Simulation summary

We ran HSE06@PBE on a (0001)-oriented α-quartz SiO$_2$ surface (P3$_2$21) (film thickness 5.5 Å) and found that its electron affinity is 4.36 eV. In the lab, SiO2 (amorphous) shows an electron affinity of 0.9 eV (298 K).
We ran HSE06@PBE on Si$_2$GeN$_4$ (P2$_1$/m) and found that its calculated band gap E$_g$ is 5.21 eV.
We ran PET-OMat-S (machine-learned potential) on a neutral missing Ir atom ($\mathrm{v_{Ir}}$) in ZnIr$_2$Si$_2$ (P$\bar{3}$m1) (30-atom simulation cell, with respect to the elemental phases) and found that its formation energy is 1.37 eV.
When GaAl$_2$In$_9$Te$_3$Se$_9$ (P31m) is calculated with PET-MAD-S 1.6+D3(BJ) (machine-learned potential), the ΔH$_f$ is -0.60 eV/atom.
We ran PBE on NiCoSi$_2$ (Pmm2) and found that its D(E) averaged from about 0.2 eV below to about 0.2 eV above E$_F$ is 0.362 states/eV per atom, its mean Fermi speed is 3.962 10⁵ m/s, its near-E$_F$ spin polarization is -30.06 % and its largest atomic spin magnetic moment is 0.374 μ_B.
We ran PET-OMat-S (machine-learned potential) on a neutral missing Si atom ($\mathrm{v_{Si}}$) (site 5 of 5) in SnSi$_5$ (P3m1) (supercell of 24 atoms, under tin-rich conditions) and found that its formation energy is 3.29 eV.
When a (100)-oriented Ta$_5$ZrC$_6$ surface (C2/m) (film thickness 14.4 Å) is calculated with PBE, the average distance from each atom to its closest neighbor is 2.196 Å, the z$_{max}$ − z$_{min}$ of the slab's atomic positions is 12.80 Å and the shortest interatomic contact is 2.101 Å.
We ran SCAN on the neutral Ga self-interstitial ($\mathrm{Ga_{i}}$) in Ga$_4$InN$_5$ (I$\bar{4}$) (30-atom simulation cell, with respect to the elemental phases) (remark: doubtful: it includes the strain energy of another functional's geometry) and found that its formation energy is 7.28 eV.
We ran PBE on a neutral missing O atom ($\mathrm{v_{O}}$) (site 2 of 2) in NbTaLi$_2$O$_6$ (R3) (40-atom simulation cell, with respect to the elemental phases) and found that its formation energy is 6.13 eV.
We ran PBE on PbSrTe$_2$ (R$\bar{3}$m) and found that its calculated direct band gap is 1.558 eV.
When IrCoMn$_2$Si$_2$ (Pmc2$_1$) is calculated with r2SCAN+rVV10, the D(E) averaged from about 0.4 eV below to about 0.4 eV above E$_F$ is 0.387 states/eV per atom, the near-E$_F$ spin polarization is -26.09 % and the largest atomic spin magnetic moment is 3.422 μ_B.
When Bi$_4$Hg$_2$SrBa$_3$ (Cm) is calculated with MACE-MPA-0 (machine-learned potential), the G$_H$ is 10.06 GPa, the Young's modulus (Voigt–Reuss–Hill average) is 26.41 GPa, the highest Gamma-point phonon wavenumber of the calculated cell is 112.8 cm^-1, the Ba$_2$HgBi$_2$–Sr$_2$HgBi$_2$ mixing energy (Ibam endmembers as reference) is 5.907 meV per atom, the Voigt-Reuss-Hill Poisson ratio ν$_{VRH}$ is 0.312 and the v$_L$ (polycrystal) is 2.268 km/s.